Simulation summary

| compound | space group | method | remark | formation enthalpy [eV/atom] | experimental value |
|---|---|---|---|---|---|
| orthorhombic Mg6La4CuAg | No. 42 | PBEsol+D3(BJ) | doubtful: it includes the strain energy of another functional's geometry | -0.03 | - |
| ZrTaTi2Si4 | Pm | optPBE-vdW | - | -0.63 | - |
| tetragonal MoIr5Al4 | No. 123 | GGA-PBEsol | - | -0.79 | - |
| trigonal LuSc5N6 | No. 164 | HSE | - | -2.05 | - |
| rhombohedral ordered Mg0.4Zn0.6S0.4Se0.6 | No. 160 | HSE | - | -1.12 | - |
| tetragonal YHfSb | No. 129 | optB88-vdW | - | -0.74 | - |
| tetragonal Sc2As | No. 129 | HSE | - | -1.11 | - |
| triclinic SnPbGe2Si8 | No. 1 | AM05 | doubtful: it includes the strain energy of another functional's geometry | 0.12 | - |
| tetragonal Ba2TiS2Te2 | No. 139 | DFT-LDA | - | -1.86 | - |
| Ba3CaSi8 | R32 | r²SCAN | - | -0.42 | - |
| orthorhombic Cu3Zn | No. 25 | MS-PBEl | - | -0.06 | Cu3Zn (phase not stated): formation enthalpy = -30.1 kJ/mol (298 K) |
| cubic Ba2RuAlO6 | No. 225 | HSE | not the ground state | -2.33 | - |